Computed values

vapor-phase conversion of InCl₃ and Al(C₂H₅)₃ into In(C₂H₅)Cl₂ and Al(C₂H₅)₂Cl by exchange of ligands / ωB97X-D3(BJ) / distance between the newly bonded In and C atoms in the first product: 2.12 Å / BO_Mayer(In–C) of the new bond in product 1: 1.02 / first product's Hirshfeld charge on indium: 0.62 e / newly formed Al–Cl bond distance in product 2: 2.11 Å / Mayer's bond order for the new aluminum-chlorine bond in the second-listed product: 1.14 / Hirshfeld charge of the aluminum atom in the second product: 0.56 e
gaseous In(tBu)3, name: tris(tert-butyl)indium / ωB97X-D3(BJ) / center–ligand internuclear distance R(In–C): 2.185 Å / angle subtended at In by two C atoms: 120 °
gaseous InMe3 / PBE0-D3(BJ) / central-atom-to-ligand In-C distance: 2.163 Å / q(In) of the central atom, IAO: 1.01 e / Q_Bader of the central In: 1.24 e
gaseous InMe(Me-amd)⁻, singlet, anion of: (N,N'-dimethylacetamidinato)(methyl)indium / ωB97X-D3(BJ) / center–ligand internuclear distance R(In–C): 2.277 Å / center–ligand internuclear distance R(In–N): 2.417 Å / minimum bond angle θ(C–In–N): 90 ° / maximum bond angle θ(C-In-N): 91 ° / angle subtended at In by two N atoms: 55 °
gaseous InMe2(NEt2), name: (diethylamido)dimethylindium / ωB97X-D3(BJ) / center–ligand internuclear distance R(In–C): 2.139 Å / interatomic distance d(In-N): 2.024 Å / angle subtended at In by two C atoms: 133 ° / carbon–indium–nitrogen angle: 113 °
gaseous InMe(dmae), name: (2-dimethylaminoethoxo)(methyl)indium / ωB97X-D3(BJ) / center–ligand internuclear distance R(In–C): 2.188 Å / interatomic distance d(In-O): 2.061 Å / interatomic distance d(In-N): 2.397 Å / carbon–indium–nitrogen angle: 102 ° / carbon–indium–oxygen angle: 112 ° / nitrogen–indium–oxygen angle: 80 °
gaseous InMe2(OH2)⁺, singlet, cation of: aquadimethylindium / ωB97X-D3(BJ) / center–ligand internuclear distance R(In–C): 2.089 Å / interatomic distance d(In-O): 2.332 Å / angle subtended at In by two C atoms: 167 ° / carbon–indium–oxygen angle: 96 °
gaseous In(tBu)2⁺, singlet, cation of: bis(tert-butyl)indium / ωB97X-D3(BJ) / center–ligand internuclear distance R(In–C): 2.128 Å / angle subtended at In by two C atoms: 180 °